DFT results

crystal  space group  system  theory  remark  result
ordered InTe$_{0.5}$Se$_{0.5}$  P4/mmm, tetragonal  -  DFT-PBE  -  DOS near E$_F$ (about ±0.4 eV) 0.418 states/eV per atom; polycrystalline shear modulus in the Voigt-Reuss-Hill approximation 21.24 GPa; VRH Young's modulus 54.95 GPa; mixing enthalpy with respect to Fm$\bar{3}$m InTe and Fm$\bar{3}$m InSe 22.83 meV/atom; Poisson's ratio (Voigt–Reuss–Hill average) 0.293; longitudinal sound velocity v$_l$ (polycrystalline) 3.388 km s⁻¹
NbWS$_2$Se$_2$  P$\bar{6}$m2, hexagonal  neutral Nb vacancy, 24-atom cell  PBE+D3(BJ)  doubtful  DOS near E$_F$ (about ±0.4 eV) 0.234 states/eV per atom
rock-salt niobium carbide  Fm$\bar{3}$m, cubic  -  AM05  doubtful  DOS near E$_F$ (about ±0.4 eV) 0.366 states/eV per atom
TiNbC2  R-3m  N substituting for C, 1 in 14  r2SCAN+rVV10  -  DOS near E$_F$ (about ±0.4 eV) 0.314 states/eV per atom
Hf$_3$Ru$_3$BiAs$_2$  P3, trigonal  neutral Hf vacancy, 27-atom cell  DFT-PBE  -  DOS near E$_F$ (about ±0.4 eV) 0.427 states/eV per atom
Mg$_4$AlSb  R$\bar{3}$m, rhombohedral  Pb substituting for Mg (10-fold site), 1 in 16  DFT-PBEsol  -  DOS near E$_F$ (about ±0.4 eV) 0.256 states/eV per atom
Ac$_3$In  P6$_3$/mmc, hexagonal  Hf substituting for Ac, 1 in 18  DFT (r2SCAN)  -  DOS near E$_F$ (about ±0.4 eV) 1.087 states/eV per atom
Hf$_5$ZrN$_6$  C2/m, monoclinic  -  MS2  -  DOS near E$_F$ (about ±0.4 eV) 0.297 states/eV per atom